Calculations on Cu4AuIn (space group No. 216) with r²SCAN (remark: metallic, and in good metals electrons carry most of the heat) yield a carrier thermal conductivity at 300 K according to the Wiedemann–Franz law of 74 W/m·K, a B/G ratio of 4.36, a longitudinal sound velocity of 3.95 km s⁻¹, a shear-wave speed cs of 1.66 km s⁻¹, an average sound velocity of 1.87 km s⁻¹, a Debye temperature θD of 231 K and a lower limit of lattice thermal conductivity of 0.70 W/m·K.
Calculations on MgZrRh (space group No. 129) with r²SCAN (remark: metallic, and in good metals electrons carry most of the heat) yield a carrier thermal conductivity at 300 K according to the Wiedemann–Franz law of 30 W/m·K, a B/G ratio of 1.66, a longitudinal sound velocity of 4.96 km s⁻¹, a shear-wave speed cs of 2.87 km s⁻¹, an average sound velocity of 3.18 km s⁻¹, a Debye temperature θD of 360 K and a lower limit of lattice thermal conductivity of 0.86 W/m·K.
With r²SCAN, we obtain for Fe3Co4 (space group No. 139) (remark: metallic, and in good metals electrons carry most of the heat) an electronic contribution to the thermal conductivity (WF law, PBEsol, 300 K) of 310 W/m·K, a B/G ratio of 1.66, a longitudinal sound velocity of 6.58 km s⁻¹, a shear-wave speed cs of 3.81 km s⁻¹, an average sound velocity of 4.22 km s⁻¹, a Debye temperature θD of 560 K and a lower limit of lattice thermal conductivity of 1.6 W/m·K.
Calculations on ZrCoRuSi2 (space group No. 119) with r²SCAN (remark: metallic, and in good metals electrons carry most of the heat) yield a carrier thermal conductivity at 300 K according to the Wiedemann–Franz law of 42 W/m·K, a B/G ratio of 1.91, a longitudinal sound velocity of 6.92 km s⁻¹, a shear-wave speed cs of 3.84 km s⁻¹, an average sound velocity of 4.28 km s⁻¹, a Debye temperature θD of 523 K and a lower limit of lattice thermal conductivity of 1.4 W/m·K.
Calculations on Sc3MgRu2 (space group No. 123) with r²SCAN (remark: metallic, and in good metals electrons carry most of the heat) yield a carrier thermal conductivity at 300 K according to the Wiedemann–Franz law of 60 W/m·K, a B/G ratio of 1.97, a longitudinal sound velocity of 5.20 km s⁻¹, a shear-wave speed cs of 2.86 km s⁻¹, an average sound velocity of 3.19 km s⁻¹, a Debye temperature θD of 357 K and a lower limit of lattice thermal conductivity of 0.86 W/m·K.
Calculations on Ti2NbC2 (space group No. 15) with r²SCAN (remark: metallic, and in good metals electrons carry most of the heat) yield a carrier thermal conductivity at 300 K according to the Wiedemann–Franz law of 27 W/m·K, a B/G ratio of 1.51, a longitudinal sound velocity of 8.06 km s⁻¹, a shear-wave speed cs of 4.77 km s⁻¹, an average sound velocity of 5.29 km s⁻¹, a Debye temperature θD of 678 K and a lower limit of lattice thermal conductivity of 1.8 W/m·K.
Calculations on VPtAl2 (space group No. 123) with r²SCAN (remark: metallic, and in good metals electrons carry most of the heat) yield a carrier thermal conductivity at 300 K according to the Wiedemann–Franz law of 50 W/m·K, a B/G ratio of 2.00, a longitudinal sound velocity of 5.57 km s⁻¹, a shear-wave speed cs of 3.05 km s⁻¹, an average sound velocity of 3.40 km s⁻¹, a Debye temperature θD of 415 K and a lower limit of lattice thermal conductivity of 1.1 W/m·K.
Calculations on Ni2AgAl3 (space group No. 123) with r²SCAN (remark: metallic, and in good metals electrons carry most of the heat) yield a carrier thermal conductivity at 300 K according to the Wiedemann–Franz law of 100 W/m·K, a B/G ratio of 2.37, a longitudinal sound velocity of 5.91 km s⁻¹, a shear-wave speed cs of 3.07 km s⁻¹, an average sound velocity of 3.44 km s⁻¹, a Debye temperature θD of 433 K and a lower limit of lattice thermal conductivity of 1.2 W/m·K.
Calculations on CuAl (space group No. 141) with r²SCAN (remark: metallic, and in good metals electrons carry most of the heat) yield a carrier thermal conductivity at 300 K according to the Wiedemann–Franz law of 110 W/m·K, a B/G ratio of 4.59, a longitudinal sound velocity of 5.35 km s⁻¹, a shear-wave speed cs of 2.20 km s⁻¹, an average sound velocity of 2.49 km s⁻¹, a Debye temperature θD of 314 K and a lower limit of lattice thermal conductivity of 0.97 W/m·K.
With r²SCAN, we obtain for SrYPt2As2 (space group P63/mmc) (remark: metallic, and in good metals electrons carry most of the heat) a carrier thermal conductivity at 300 K according to the Wiedemann–Franz law of 23 W/m·K, a B/G ratio of 2.52, a longitudinal sound velocity of 4.05 km s⁻¹, a shear-wave speed cs of 2.06 km s⁻¹, an average sound velocity of 2.31 km s⁻¹, a Debye temperature θD of 246 K and a lower limit of lattice thermal conductivity of 0.58 W/m·K.
With r²SCAN, we obtain for CuAuSb2 (space group Amm2) (remark: metallic, and in good metals electrons carry most of the heat) a carrier thermal conductivity at 300 K according to the Wiedemann–Franz law of 51 W/m·K, a B/G ratio of 3.18, a longitudinal sound velocity of 3.25 km s⁻¹, a shear-wave speed cs of 1.53 km s⁻¹, an average sound velocity of 1.72 km s⁻¹, a Debye temperature θD of 180 K and a lower limit of lattice thermal conductivity of 0.43 W/m·K.
Calculations on Hf2ZrO (space group No. 9) with r²SCAN (remark: metallic, and in good metals electrons carry most of the heat) yield a carrier thermal conductivity at 300 K according to the Wiedemann–Franz law of 14 W/m·K, a B/G ratio of 1.96, a longitudinal sound velocity of 4.80 km s⁻¹, a shear-wave speed cs of 2.64 km s⁻¹, an average sound velocity of 2.95 km s⁻¹, a Debye temperature θD of 338 K and a lower limit of lattice thermal conductivity of 0.84 W/m·K.
With r²SCAN, we obtain for Cu3TiSe4 (space group No. 215) (remark: metallic, and in good metals electrons carry most of the heat) a carrier thermal conductivity at 300 K according to the Wiedemann–Franz law of 5.0 W/m·K, a B/G ratio of 2.10, a longitudinal sound velocity of 3.17 km s⁻¹, a shear-wave speed cs of 1.71 km s⁻¹, an average sound velocity of 1.91 km s⁻¹, a Debye temperature θD of 202 K and a lower limit of lattice thermal conductivity of 0.46 W/m·K.
With r²SCAN, we obtain for VW4Si10 (space group No. 139) (remark: metallic, and in good metals electrons carry most of the heat) a carrier thermal conductivity at 300 K according to the Wiedemann–Franz law of 34 W/m·K, a B/G ratio of 1.15, a longitudinal sound velocity of 7.37 km s⁻¹, a shear-wave speed cs of 4.67 km s⁻¹, an average sound velocity of 5.14 km s⁻¹, a Debye temperature θD of 647 K and a lower limit of lattice thermal conductivity of 1.7 W/m·K.
With r²SCAN, we obtain for tantalum digermanide (TaGe2) (space group No. 139) (remark: metallic, and in good metals electrons carry most of the heat) a carrier thermal conductivity at 300 K according to the Wiedemann–Franz law of 71 W/m·K, a B/G ratio of 1.21, a longitudinal sound velocity of 5.52 km s⁻¹, a shear-wave speed cs of 3.46 km s⁻¹, an average sound velocity of 3.81 km s⁻¹, a Debye temperature θD of 449 K and a lower limit of lattice thermal conductivity of 1.1 W/m·K.
Calculations on ScTe2 (space group Immm) with r2SCAN+rVV10 (remark: metallic, and in good metals electrons carry most of the heat) yield a r²SCAN Wiedemann-Franz electronic thermal conductivity κel at 300 K of 18 W/m·K, a B/G ratio of 1.94, a longitudinal sound velocity of 3.89 km s⁻¹, a shear-wave speed cs of 2.15 km s⁻¹, an average sound velocity of 2.40 km s⁻¹, a Debye temperature θD of 238 K and a lower limit of lattice thermal conductivity of 0.51 W/m·K.
With r²SCAN, we obtain for MgZr3C (space group No. 221) (remark: metallic, and in good metals electrons carry most of the heat) a carrier thermal conductivity at 300 K according to the Wiedemann–Franz law of 22 W/m·K, a B/G ratio of 1.40, a longitudinal sound velocity of 6.78 km s⁻¹, a shear-wave speed cs of 4.10 km s⁻¹, an average sound velocity of 4.53 km s⁻¹, a Debye temperature θD of 502 K and a lower limit of lattice thermal conductivity of 1.2 W/m·K.
Calculations on Y2Rh2CuSi3 (space group No. 38) with r²SCAN (remark: metallic, and in good metals electrons carry most of the heat) yield a carrier thermal conductivity at 300 K according to the Wiedemann–Franz law of 30 W/m·K, a B/G ratio of 1.62, a longitudinal sound velocity of 6.31 km s⁻¹, a shear-wave speed cs of 3.67 km s⁻¹, an average sound velocity of 4.07 km s⁻¹, a Debye temperature θD of 471 K and a lower limit of lattice thermal conductivity of 1.1 W/m·K.
Calculations on MoIr7 (space group No. 225) with r²SCAN (remark: metallic, and in good metals electrons carry most of the heat) yield a carrier thermal conductivity at 300 K according to the Wiedemann–Franz law of 93 W/m·K, a B/G ratio of 1.54, a longitudinal sound velocity of 5.74 km s⁻¹, a shear-wave speed cs of 3.38 km s⁻¹, an average sound velocity of 3.75 km s⁻¹, a Debye temperature θD of 460 K and a lower limit of lattice thermal conductivity of 1.2 W/m·K.
With r²SCAN, we obtain for FeNiPt2 (space group No. 123) (remark: metallic, and in good metals electrons carry most of the heat) an electronic contribution to the thermal conductivity (WF law, PBEsol, 300 K) of 170 W/m·K, a B/G ratio of 2.23, a longitudinal sound velocity of 4.89 km s⁻¹, a shear-wave speed cs of 2.59 km s⁻¹, an average sound velocity of 2.90 km s⁻¹, a Debye temperature θD of 362 K and a lower limit of lattice thermal conductivity of 0.99 W/m·K.
Calculations on PdPtAuIn (space group No. 47) with r²SCAN (remark: metallic, and in good metals electrons carry most of the heat) yield a carrier thermal conductivity at 300 K according to the Wiedemann–Franz law of 69 W/m·K, a B/G ratio of 2.84, a longitudinal sound velocity of 4.08 km s⁻¹, a shear-wave speed cs of 2.00 km s⁻¹, an average sound velocity of 2.24 km s⁻¹, a Debye temperature θD of 262 K and a lower limit of lattice thermal conductivity of 0.69 W/m·K.
With r²SCAN, we obtain for Ti4CN3 (space group P2/c) (remark: metallic, and in good metals electrons carry most of the heat) an electronic contribution to the thermal conductivity (WF law, PBEsol, 300 K) of 42 W/m·K, a B/G ratio of 1.39, a longitudinal sound velocity of 10.3 km s⁻¹, a shear-wave speed cs of 6.25 km s⁻¹, an average sound velocity of 6.91 km s⁻¹, a Debye temperature θD of 966 K and a lower limit of lattice thermal conductivity of 2.8 W/m·K.
Calculations on pyrite-type palladium diselenide with r²SCAN (remark: metallic, and in good metals electrons carry most of the heat) yield a carrier thermal conductivity at 300 K according to the Wiedemann–Franz law of 10 W/m·K, a B/G ratio of 6.65, a longitudinal sound velocity of 3.89 km s⁻¹, a shear-wave speed cs of 1.38 km s⁻¹, an average sound velocity of 1.56 km s⁻¹, a Debye temperature θD of 171 K and a lower limit of lattice thermal conductivity of 0.50 W/m·K.
Calculations on Zr2ZnAl (space group No. 123) with r²SCAN (remark: metallic, and in good metals electrons carry most of the heat) yield an electronic contribution to the thermal conductivity (WF law, PBEsol, 300 K) of 22 W/m·K, a B/G ratio of 4.13, a longitudinal sound velocity of 4.86 km s⁻¹, a shear-wave speed cs of 2.08 km s⁻¹, an average sound velocity of 2.35 km s⁻¹, a Debye temperature θD of 263 K and a lower limit of lattice thermal conductivity of 0.71 W/m·K.